* Si5Ge2Sn3 (space group Cm): DFT (r2SCAN) electronic DOS in a window of about ±0.4 eV centered on the Fermi energy 0.072 states/eV per atom
* Ti2WSi6 (space group C222), neutral Ti on the W site, 36-atom cell: r2SCAN+rVV10 electronic DOS in a window of about ±0.4 eV centered on the Fermi energy 0.279 states/eV per atom
* LaIn2Ga4 (space group Cmm2): DFT (r2SCAN) (remark: doubtful) electronic DOS in a window of about ±0.4 eV centered on the Fermi energy 0.203 states/eV per atom
* VFePd3Ni3 (space group P-4m2): DFT (PBEsol) electronic DOS in a window of about ±0.4 eV centered on the Fermi energy 0.993 states/eV per atom, spin polarization near the Fermi level -14.83 %, maximum local spin moment 3.075 μ_B
* WMoTe4 (space group P21/m), neutral Mo-on-Te antisite (site 1 of 4), 24-atom cell: rVV10 electronic DOS in a window of about ±0.4 eV centered on the Fermi energy 0.398 states/eV per atom
* rock-salt indium nitride (space group Fm-3m), neutral vacancy on the In sublattice, 32-atom cell: PBEsol+D3(BJ) (remark: doubtful) electronic DOS in a window of about ±0.4 eV centered on the Fermi energy 0.387 states/eV per atom
* PdAu2Cu5 (space group P4/mmm), substitutional Hg impurity at the Au site (next to 12 Cu), 12.5% Hg: DFT (r2SCAN) electronic DOS in a window of about ±0.4 eV centered on the Fermi energy 0.264 states/eV per atom
* PbSiGe2 (space group P-4m2): DFT (PBEsol) electronic DOS in a window of about ±0.4 eV centered on the Fermi energy 0.138 states/eV per atom, ω_max(Γ) of the simulation cell 349.3 1/cm, ΔH_mix relative to SiGe (F-43m) and PbGe (F-43m) 73.10 meV per atom
* NiCuAl2 (space group P4/mmm), substitutional Cd impurity at the Cu site, 1 in 8: DFT (PBE) electronic DOS in a window of about ±0.4 eV centered on the Fermi energy 0.228 states/eV per atom
* TiHfCN (space group R3m), O substituting for N, 25% O: DFT (LDA) electronic DOS in a window of about ±0.4 eV centered on the Fermi energy 0.320 states/eV per atom
* Si3CGe2 (space group I-4m2), substitutional Al impurity at the Si site (next to 4 Ge), 16.7% Al: GFN1-xTB (tight binding) electronic DOS in a window of about ±0.4 eV centered on the Fermi energy 0.247 states/eV per atom
* GeSi2C2 (space group R3m): DFT (PBEsol) electronic DOS in a window of about ±0.4 eV centered on the Fermi energy 0.134 states/eV per atom
* HfTi3N4 (space group Cmmm): DFT (r2SCAN) electronic DOS in a window of about ±0.4 eV centered on the Fermi energy 0.409 states/eV per atom
* TaNb3C4 (space group Pm-3m): DFT (r2SCAN) electronic DOS in a window of about ±0.4 eV centered on the Fermi energy 0.341 states/eV per atom, ΔH_mix relative to TaC (Fm-3m) and NbC (Fm-3m) -1.033 meV per atom
* iron(III) niobate (space group Cmmm), substitutional N impurity at the O site (next to 2 Fe and 1 Nb), under +2% of biaxial strain in the (001) plane ({001} on the underlying tetragonal axes), 1 in 16: DFT (PBE) (remark: not the ground state) electronic DOS in a window of about ±0.4 eV centered on the Fermi energy 0.312 states/eV per atom, spin polarization near the Fermi level -47.61 %, total magnetic moment per cell 17 μ_B, maximum local spin moment 3.928 μ_B
* dhcp copper: AM05 electronic DOS in a window of about ±0.4 eV centered on the Fermi energy 0.309 states/eV per atom